Within PBE0-D3(BJ)/SMD//B3LYP-D4, the SiH(NH$_{2}$)$_{2}$–NHSiH$_{3}$ + HF/H$_{3}$O⁺ reaction in water (Si–N cleavage, cluster model of H-rich nitride or polysilazane) (3 additional explicit water molecules, 1 M preassociated etchant, associative pathway) (remark: this method missed its lab check) is found to have a Gibbs energy of the third intermediate relative to the separated reactants (adduct, 25 °C) of -133.2 kJ/mol, a Gibbs energy of the fourth transition state relative to the separated reactants (Si-N breaks, 25 °C) of -111.0 kJ/mol and a Gibbs energy of the product complex relative to the separated reactants (25 °C) of -140.2 kJ/mol.

Within DFT (r2SCAN), a Ga atom (neighbours O at 1.80, 1.84, 1.88 and 1.88 Å; nearest metal Zn at 2.83 Å; 2.07 Å from the defect) at an O vacancy (charge +2; the missing O was bonded to 3 In and 1 Ga; nearest metals Ga at 2.1 Å, In at 2.5 Å, In at 2.5 Å, In at 2.7 Å and In at 3.3 Å) in amorphous oxide with a metal composition of In:Ga:Zn = 3:1:1 (remark: not checked against measurements; a learned potential made the glass; without the cell's charged background, about 0.2 eV higher per unit of positive charge; with the core hole its sign may differ) is found to have an initial-state Ga 1s binding-energy shift (relative to its element's mean in the defect-free film) of 0.38 eV and an initial-state Ga 1s binding-energy shift (relative to the same atom without the defect) of 0.31 eV.

Within HSE06 ΔSCF on r2SCAN+rVV10 geometries, an N atom (in C6H19AlN3; bonded to 2 C and Al; one of 2 alike) of reacted Al(NMe2)3 (turned into C6H19AlN3 (with H from the slab, on Si)) on H-terminated Si(100)-(2×1) (one H per dimer atom) (adsorption density 0.85 nm⁻²) (remark: not checked against measurements; other products may be lower) is found to have a core-level N 1s binding-energy shift (relative to N bonded to 2 C and Al in gaseous Al(NMe2)3) of -1.12 eV.

Within r2SCAN ΔSCF on r2SCAN+rVV10 geometries, a C atom (bonded to 4 C) of intact adsorbed tBuCOOH on SiO$_{2}$ (amorphous, dried, strained and exposed Si, free OH: 1.4/nm²) (adsorption density 0.69 nm⁻²) (remark: its lab check passed, but had no case like this; one small patch, and a learned potential made the glass; the surface is metastable, as it has a lower form; at best metastable, as a reacted form is lower) is found to have a core-level C 1s binding energy (from the vacuum level of the adsorbate-free surface, calibrated to one measured line) of 292.04 eV.

the reaction [CuF$_{2}$(H$_{2}$O)$_{4}$](aq) ⇌ [CuF$_{2}$(OH)(H$_{2}$O)$_{2}$]⁻(aq) + H$_{2}$O + H⁺(aq) was studied in r2SCAN-D4/SMD//B3LYP-D4 with 12 explicit outer waters (remark: the same calculation in ωB97M-V/SMD missed its lab check; the method's mean absolute error on like measurements is 2.6 log units; a structure keeps a stray imaginary mode), where its pKa at 25 °C equals 4.8.

An O atom (neighbours Ga at 1.85 Å (which has 4 O), Ga at 1.89 Å (4 O), Ga at 1.89 Å (3 O); 3.06 Å from the defect) at an O vacancy holding one H (charge 0; as H on metal; the missing O was bonded to 3 Ga; nearest metals Ga at 1.6 Å, Ga at 2.1 Å, Ga at 2.1 Å, Zn at 3.4 Å and Ga at 3.5 Å) in amorphous Ga-Zn oxide (Ga:Zn = 2:1) was studied in HSE06 on r2SCAN geometries (remark: a learned potential made the glass; this form is never the stable one in HSE06), where its net s spin on the atom (in its PAW sphere) equals 0.008 electrons and its net p spin on the atom (in its PAW sphere) equals 0.040 electrons.

Within PBE0-D3(BJ)//ωB97X-D3(BJ), gaseous C2H5 (name: ethyl radical) (remark: this method's mean absolute error is over its lab check's limit; more diffuse functions might bind the anion more; the ion is at best metastable) is found to have an adiabatic electron affinity of -0.39 eV.

the reactant complex of the gas-phase ligand exchange Si(CH3)3(N(CH3)2) + BH3 → SiH(CH3)3 + BH2N(CH3)2 (spin singlet) was studied in PBE0-D3(BJ)//ωB97X-D3(BJ) (remark: not checked against measurements), where its enthalpy at 298 K relative to the separated reactants equals -146.9 kJ/mol.